First-principles data

Compound  Symmetry  Method  PBEsol percentage of the other modes' thermal expansion cancelled at 300 K by phonons that stiffen on expansion [%]
RbKMgF4  I4mm  PBEsol  0.0
RbNa2HoBr6  C2  PBEsol  2